With r²SCAN ΔSCF on r²SCAN+rVV10 geometries, we obtain for a surface Ru atom (bonded to 9 Ru, and to O of the adsorbate; 1.2 Å below the adsorbate-free surface's top heavy atom) beside intact adsorbed CF3COOH on Ru(0001)-p(2×2)-O (θ = 1/4, hcp sites) (coverage 0.99 × 10¹⁴ cm⁻²) (remark: its lab check passed, but had no case like this) a Ru 3d5/2 binding energy (referenced to the Fermi level, calibrated to one measured line) of 279.73 eV, a Ru 3d5/2 core-level shift with respect to the substrate line of -0.27 eV, a Ru 3d5/2 BE shift from the substrate line (initial-state part only) of -0.23 eV and a final-state contribution to the Ru 3d5/2 core-level shift relative to the substrate peak of -0.04 eV.